Crystal  Space group  Case  Functional  Result
HfZr2Se6  P-31c  +2% biaxial strain in the (0001) plane  r2SCAN+D3(BJ)  electron effective mass m* 0.61 m₀
Pb3SnMn2  Fmm2, No. 42  -  PBEsol  net spin moment 0.97 Bohr magnetons per atom
ZnCd5S2Te4  Cm, No. 8  (001) plane strained biaxially by -1.5%  PET-OMat-S (machine-learned potential)  strain energy 3.431 meV per atom; average in-plane normal stress (+ tensile, − compressive) -1.176 GPa
Sn3Pb4S7  Imm2, No. 44  uniaxial strain ∥ [100]: -4.5%, transverse dimensions constant  r²SCAN  strain energy 16.77 meV per atom; σ (uniaxial, tension positive) -4.794 GPa